Formula & System & Theory & Remark & Height of the Fermi level above the conduction band bottom in the undoped crystal with the same free-electron density and a uniform neutralising background [eV] \\
\hline
CdTe (space group F-43m) doped with 9.0×10²⁰ cm⁻³ Cl occupying 6.25% of the Te sublattice & periodic dopant array, charge state q = 0, cell fixed to the undoped r2SCAN+rVV10 lattice, no SOC & HSE06 on r²SCAN geometries & not checked against measurements; the sampled k-points may miss some valleys & 1.227 \\